{"compound": "monoclinic BiO5V", "space_group": "C2/c", "system": "(001)-plane biaxial strain: -0.75%", "method": "r2SCAN50+SOC", "calculated minimum direct band gap [eV]": 5.392}
{"compound": "trigonal F6MgZn2", "space_group": "P-31m", "system": "12 GPa", "method": "PBEsol+D3(BJ)", "calculated minimum direct band gap [eV]": 5.089}
{"compound": "tetragonal BeCd4S5", "space_group": "I-4m2", "method": "HSE06", "calculated minimum direct band gap [eV]": 2.409}
{"compound": "BeZn2S3", "space_group": "Imm2", "system": "at 3 GPa", "method": "TM", "remark": "doubtful: the cell isn't fully relaxed", "calculated minimum direct band gap [eV]": 3.154}
{"compound": "rhombohedral ordered In0.4Al0.6Sb", "space_group": "R3m", "method": "r2SCANh", "calculated minimum direct band gap [eV]": 1.422}
{"compound": "tetragonal Mg5O6Zn", "space_group": "P-4m2", "system": "3 GPa", "method": "SCAN", "calculated minimum direct band gap [eV]": 2.826}
{"compound": "Ge2Si", "space_group": "P3m1", "method": "SCAN", "calculated minimum direct band gap [eV]": 0.946}
{"compound": "rhombohedral BeCd3S3Te", "space_group": "R3m", "system": "cell parameters taken from BeHg3TeS3", "method": "HSE12", "calculated minimum direct band gap [eV]": 2.300}
{"compound": "BaZrAs2O8", "space_group": "C2/m", "system": "on the lattice of BaTiAs2O8", "method": "evGW@r2SCAN", "calculated minimum direct band gap [eV]": 7.678}
{"compound": "tetragonal Br4PdRb2", "space_group": "I4/mmm", "method": "r²SCAN", "calculated minimum direct band gap [eV]": 1.652}
{"compound": "trigonal O6PbSiTe", "space_group": "P312", "method": "mBJ", "calculated minimum direct band gap [eV]": 4.014}
{"compound": "C", "space_group": "Fd-3m", "system": "-1.2% biaxial strain in the (110) plane", "method": "CAM-B3LYP", "calculated minimum direct band gap [eV]": 10.03, "strain-induced change in total energy [meV atom⁻¹]": 7.009, "mean in-plane stress σ_∥ (positive = tensile) [GPa]": -16.57, "measured": "unstrained C (diamond, Fd-3m): smallest direct gap 7.3 eV (Γ25'v to Γ15c)"}
{"compound": "stannite Cu2HgSe4Sn", "space_group": "I-42m", "system": "sheared by +1.5% between the [001] and [110] axes", "method": "HSE06", "calculated minimum direct band gap [eV]": 0.303, "measured": "unstrained Cu2HgSe4Sn (tetragonal, I-42m): band gap 0.17 eV"}
{"compound": "double perovskite La2LiNbO6", "system": "sheared by +4.5% between the [001] and [010] axes", "method": "WC", "calculated minimum direct band gap [eV]": 3.409}
{"compound": "tetragonal ordered Mg0.5Cd0.25Zn0.25O", "space_group": "P-4m2", "system": "(001)-plane biaxial strain: +1%", "method": "SCAN", "calculated minimum direct band gap [eV]": 1.796}
{"compound": "delafossite AgAlO2", "space_group": "R-3m", "system": "-0.75% biaxial strain in the (10-10) plane", "method": "HSE06", "calculated minimum direct band gap [eV]": 4.144}